DFT results

Q: What does r²SCAN+rVV10 give for orthorhombic TcCd11As24 in No. 21?
A: The average volume per atom is 24.6 A^3/atom.

Q: What does a hydrogen-like model (on r²SCAN+rVV10's band mass) give for the Cd_{i} defect in triclinic In5SnSb3Te in No. 1 (remark: a hydrogen-like estimate)?
A: The donor ionisation energy (E_C − E_D) is 0.00 eV and the depth of the deepest CTL from the closest band edge is 0.01 eV.

Task: estimate the r2SCAN meta-GGA result for orthorhombic Y4GaTe3 in No. 65.
Answer: shear modulus G 36 GPa and elastic modulus (E) 90 GPa

Q: What does r2SCAN meta-GGA give for ytterbium iron garnet (Yb3Fe5O12)?
A: The net spin moment is 0.10 μ_B/atom.
Experimentally, Yb3Fe5O12 (Ia-3d) has a saturation moment per atom of 0.00345 μB (garnet, 0 K).

Task: estimate the HSE06 hybrid DFT result for monoclinic CsLaW2O8 in No. 15.
Answer: calculated min. direct gap 5.42 eV, ρ 7.16 g/cm³ and decomposition energy (negative if stable) -13 meV atom⁻¹

Task: estimate the the study of adsorption in HSE06 (starting from r²SCAN's structures) result for the (01-12) surface of CaTi(BO3)2 in R-3.
Answer: OH adsorption energy (HSE06) 2.36 eV

Task: estimate the r²SCAN+rVV10 result for tetragonal Cu3VS4 in No. 121.
Answer: heat of formation -0.62 eV/atom

Task: estimate the r2SCAN meta-GGA result for hexagonal Nb4GaGeC2 in No. 187.
Answer: shear modulus G 99 GPa and elastic modulus (E) 254 GPa